Simulation summary

Boltzmann transport at a constant relaxation time (r²SCAN's bands fitted to HSE06's, with spin-orbit coupling) predicts that Nb2 Sb1 Te6 Ti1 (Fmm2) (temperature: 600, bands: hse06, doping: 21) has a Seebeck coefficient at 600 K and a hole concentration of 10²¹ cm⁻³ in the constant relaxation time approximation of 140 μV/K, an inertial (conductivity) effective mass at 10²¹ holes/cm³ and 600 K of 4.73 m₀, a p-type Fermi surface complexity factor N$_{v}$*K* (10²¹ cm⁻³, 600 K) of 0.5, a (S²σ)_max for hole doping (CRTA, τ = 10 fs, T = 600 K) of 13.1 μW/(cm K²), a peak thermoelectric power factor (PF) for holes along the most favourable axis at 600 K with a constant relaxation time of 10 fs of 16.4 μW/(cm K²) and a p-type PF_best/PF_worst at 600 K and the optimal doping for the best axis of 1.6.
Boltzmann transport at a constant relaxation time (r²SCAN's bands fitted to HSE06's, without spin-orbit coupling) predicts that Pb1 Sr3 Te4 (R$\bar{3}$m) (temperature: 600, bands: hse06, doping: 21) has a Seebeck coefficient at 600 K and a hole concentration of 10²¹ cm⁻³ in the constant relaxation time approximation of 99 μV/K, an inertial (conductivity) effective mass at 10²¹ holes/cm³ and 600 K of 1.93 m₀, a p-type Fermi surface complexity factor N$_{v}$*K* (10²¹ cm⁻³, 600 K) of 0.9, a (S²σ)_max for hole doping (CRTA, τ = 10 fs, T = 600 K) of 14.2 μW/(cm K²), a peak thermoelectric power factor (PF) for holes along the most favourable axis at 600 K with a constant relaxation time of 10 fs of 17.7 μW/(cm K²) and a p-type PF_best/PF_worst at 600 K and the optimal doping for the best axis of 3.3.